DFT results

Si, gold–gallium complex (Au_{Si}–Ga_{Si}), charge 0, spin 1, about C3v symmetry, nucleus: Au with 3 Si at 2.42 Å and 1 Ga at 2.66 Å, part of the defect and with the most spin; DD-PBE0 on HSE06 geometries (remark: the ground state is unsure); net spin on the atom (in its Voronoi cell) 0.311 electrons
monoclinic HfO2 (P21/c), Si on Hf's site next to Y on Hf's site, charge 0, spin 1/2, about C1 symmetry, nucleus: Si with 5 O at 1.67 to 1.84 Å, part of the defect, 2.95 Å from the atom with the most spin; HSE06 (remark: a lower, rearranged state exists); net spin on the atom (in its Voronoi cell) -0.004 electrons; net s spin on the atom (in its PAW sphere) -0.002 electrons; net p spin on the atom (in its PAW sphere) -0.004 electrons
4H-CSi (P63mc, hexagonal), phosphorus–titanium complex (P_{Si}–Ti_{Si}), 4H polytype, charge 0, spin 1/2, on the quasi-cubic site of Si and the quasi-cubic site of Si, about C1 symmetry, nucleus: Si with 4 C at 1.84 to 1.91 Å, 3.02 Å from the atom with the most spin; PBEsol on HSE06 geometries; net spin on the atom (in its Voronoi cell) 0.008 electrons
α-Al2O3 (R-3c), Ge on Al's site next to N on O's site, charge +1, spin 1/2, about C1 symmetry, nucleus: Al with 5 O at 1.82 to 1.98 Å and 1 N at 2.05 Å, 2.05 Å from the atom with the most spin; PBEsol on HSE06 geometries; net spin on the atom (in its Voronoi cell) 0.006 electrons
zircon-type HfO4Si, phosphorus–yttrium complex (P_{Si}–Y_{Hf}), charge -1, spin 1/2, about C1 symmetry, nucleus: Hf with 8 O at 2.08 to 2.28 Å, 3.45 Å from the atom with the most spin; PBEsol on HSE06 geometries (remark: this charge is never the stable one); net spin on the atom (in its Voronoi cell) 0.010 electrons
ordered Hf0.5Zr0.5O2 (Pc, monoclinic), tungsten–yttrium complex (W_{Hf}–Y_{Hf}), polar orthorhombic phase, Hf and Zr in alternate (001) planes, charge 0, spin 1/2, about C1 symmetry, nucleus: Hf with 7 O at 2.08 to 2.22 Å, 3.75 Å from the atom with the most spin; HSE06; net spin on the atom (in its Voronoi cell) 0.002 electrons; net d spin on the atom (in its PAW sphere) 0.002 electrons